formula & case & method & result \\
\hline
Sr and Hf co-doped wurtzite AlN (12.5% and 12.5% of cation sites, respectively) & stress-free, Al$_{36}$Sr$_{6}$Hf$_{6}$N$_{48}$ SQS supercell, one configuration & r²SCAN+rVV10 & mean q$_{B}$(Al) 2.48 e; mean q$_{B}$(Hf) 2.31 e; mean q$_{B}$(Sr) 1.41 e; mean q$_{B}$(N) -2.33 e \\
rocksalt-structured AlN with 8.33% of its cation sites taken by Mg and 8.33% by Sn & stress-free, Al$_{40}$Mg$_{4}$Sn$_{4}$N$_{48}$ SQS supercell, one configuration & r²SCAN+rVV10 & mean q$_{B}$(Al) 2.54 e; mean q$_{B}$(Sn) 2.28 e; mean q$_{B}$(Mg) 1.72 e; mean q$_{B}$(N) -2.45 e \\
rocksalt-structured AlN with 8.33% of its cation sites taken by Li and 16.7% by Ti & stress-free, Al$_{36}$Ti$_{8}$Li$_{4}$N$_{48}$ SQS supercell, one configuration & r²SCAN+rVV10 & mean q$_{B}$(Al) 2.54 e; mean q$_{B}$(Li) 0.88 e; mean q$_{B}$(Ti) 2.09 e; mean q$_{B}$(N) -2.33 e \\
(Al,Ta)-codoped Hf$_{0.5}$Zr$_{0.5}$O$_{2}$ in the non-polar Pbcn phase, with Al on 6.25% and Ta on 6.25% of cation sites & ε$_{xx}$ = ε$_{yy}$ = 0% referred to the polar phase's (001) plane, this phase's own lowest-energy orientation, one SQS realization, Hf$_{14}$Zr$_{14}$Al$_{2}$Ta$_{2}$O$_{64}$ & r²SCAN+rVV10 & mean q$_{B}$(Al) 2.60 e; mean q$_{B}$(Hf) 2.74 e; mean q$_{B}$(Zr) 2.71 e; mean q$_{B}$(Ta) 3.05 e; mean q$_{B}$(O) -1.37 e \\
rocksalt-structured Al$_{0.67}$Sc$_{0.33}$N with 8.33% of its cation sites taken by Mg and 8.33% by Si & stress-free, Al$_{24}$Sc$_{16}$Si$_{4}$Mg$_{4}$N$_{48}$ SQS supercell, one configuration & r²SCAN+rVV10 & mean q$_{B}$(Al) 2.52 e; mean q$_{B}$(Sc) 1.89 e; mean q$_{B}$(Mg) 1.71 e; mean q$_{B}$(Si) 3.06 e; mean q$_{B}$(N) -2.29 e \\
zb-AlN:Li,P with Li on 12.5% and P on 12.5% of cation sites & stress-free, Al$_{36}$Li$_{6}$P$_{6}$N$_{48}$ SQS supercell, one configuration & r²SCAN+rVV10 & mean q$_{B}$(Al) 2.49 e; mean q$_{B}$(P) 3.44 e; mean q$_{B}$(Li) 0.87 e; mean q$_{B}$(N) -2.41 e \\
zb-Al$_{0.67}$Sc$_{0.33}$N:Zn,Si with Zn on 4.17% and Si on 4.17% of cation sites & stress-free, Al$_{28}$Sc$_{16}$Si$_{2}$Zn$_{2}$N$_{48}$ SQS supercell, one configuration & r²SCAN+rVV10 & mean q$_{B}$(Al) 2.48 e; mean q$_{B}$(Sc) 1.86 e; mean q$_{B}$(Zn) 1.05 e; mean q$_{B}$(Si) 3.12 e; mean q$_{B}$(N) -2.24 e \\
zb-AlN:Sr,Ti with Sr on 12.5% and Ti on 12.5% of cation sites & stress-free, Al$_{36}$Sr$_{6}$Ti$_{6}$N$_{48}$ SQS supercell, one configuration & r²SCAN+rVV10 & mean q$_{B}$(Al) 2.48 e; mean q$_{B}$(Ti) 2.00 e; mean q$_{B}$(Sr) 1.41 e; mean q$_{B}$(N) -2.29 e \\
AlN with dual cation substitution by Sr (8.33%) and Hf (8.33%) in the layered-hexagonal (h-BN-type) phase, layers held planar & stress-free, Al$_{40}$Sr$_{4}$Hf$_{4}$N$_{48}$ SQS supercell, one configuration & r²SCAN+rVV10 & mean q$_{B}$(Al) 2.51 e; mean q$_{B}$(Sr) 1.38 e; mean q$_{B}$(Hf) 2.37 e; mean q$_{B}$(N) -2.40 e \\
zb-AlN:Be,Ge with Be on 4.17% and Ge on 4.17% of cation sites & stress-free, Al$_{44}$Be$_{2}$Ge$_{2}$N$_{48}$ SQS supercell, one configuration & r²SCAN+rVV10 & mean q$_{B}$(Al) 2.49 e; mean q$_{B}$(Ge) 2.04 e; mean q$_{B}$(Be) 1.73 e; mean q$_{B}$(N) -2.44 e \\